DFT results

1. additional Cl atom in a-Ta50Si20N30, individual cell, minimum-energy site, local environment: Ta at 2.46, 2.50, 2.51, 2.57 Å: r²SCAN (remark: a learned potential made the glass) vibrational frequency ν_min of Cl (lowest of 3 modes, fixed host) 211 cm⁻¹, Cl local vibrational mode (LVM) frequency (middle of three, fixed host) 286 cm⁻¹, highest of the three Cl vibrational frequencies with host atoms fixed 340 cm⁻¹